formula	symmetry	case	functional	result	measured
BNb2	Cmcm, no. 63	-	linear response in PBEsol	electron-phonon coupling λ 0.42	-
FLaO5Ti2	Cm, no. 8	-	PBEsol	energy of formation -3.4 eV per atom	-
CaSiSr	Pnma, no. 62	-	r2SCAN+rVV10	mean electron mass 0.27 electron masses	-
CuTe6Zr3	P21/m, no. 11	-	r2SCAN	root-mean-square Fermi velocity 3.06 10⁵ m/s	-
BeGe2LiP	P3m1, no. 156	-	r2SCAN	density 3.92 g/cm³; energy above competing phases 138 meV/atom; cohesive energy 3.57 eV/atom	-
PtTeTh	P4/nmm, no. 129	-	PBE	net moment 0.0 μB per atom	-
Ag3Ru2Sc3	P4/mmm, no. 123	-	r2SCAN	energy of formation -0.4 eV per atom	-
AlF6Lu	Pca21, no. 29	-	r2SCAN	calculated band gap 6.8 eV	-
Br3Ge2InSe2	R3m, no. 160	-	r2SCAN+rVV10	mean electron mass 1.73 electron masses	-
MgP2Zn2	P-3m1, no. 164	-	r2SCAN	static permittivity 25	-
As2Ca2Cd	Cmc21, no. 36	-	r2SCAN+rVV10	energy of formation -1.1 eV per atom	-
BeFHO	P212121, no. 19	-	r2SCAN+rVV10	density 2.37 g/cm³; cohesive energy 4.99 eV/atom	-
Li2PtSi	F-43m, no. 216	-	r2SCAN	volume 13 Å³ per atom	-
CaAgAsO4	Cmcm	-	r2SCAN	electronic permittivity by r2SCAN 3.50	-
ThPtSi3	I4mm	-	anisotropic Eliashberg theory in r2SCAN	superconducting temperature by anisotropic Eliashberg theory in r2SCAN 2.0 K	-
PdSe3Te4	R-3m, no. 166	-	r2SCAN+rVV10	density 7.01 g/cm³; energy above competing phases 92 meV/atom; cohesive energy 2.87 eV/atom; states at Fermi level 0.60 per eV per atom	-
Ra3B2Se6	R-3c	-	r2SCAN+rVV10	net moment 0.0 μB per atom	-
B2 AuY	Pm-3m, no. 221	-	r2SCAN	share of sunlight that a flat surface absorbs 38 %; plasmonic quality −ε1/ε2 at 633 nm 0.52; reflectance at 633 nm 48 %; transmittance of daylight through a film 10 nm thick 53 %; contrast of the reflectance between polarisations at 633 nm 0 points; ratio of the second-greatest to the greatest of the three principal plasma energies 1	-
SrCaTi2O6	Ama2	no spin	r2SCAN+rVV10	bulk modulus 163 GPa	-
Ca2FeH6	Fm-3m, no. 225	-	r2SCAN	density 2.77 g/cm³; energy above competing phases -157 meV/atom; cohesive energy 3.14 eV/atom	-
cubic antiperovskite Ba3OSn	-	-	r2SCAN	net moment 0.0 μB per atom	-
AuCuSr	P-6m2, no. 187	-	r2SCAN+rVV10	net moment 0.0 μB per atom	-
AsBiCaSrZn	Cmc21, no. 36	-	HSE06	calculated band gap 0.5 eV	-
rock salt OZn	Fm-3m, no. 225	-	HSE06	net moment 0.0 μB per atom	OZn (P63mc): saturation moment per atom = 0.0045 μB (298 K, defect-induced, 480 nm sputtered oxygen-tuned film; thicker films diamagnetic, SQUID magnetometry)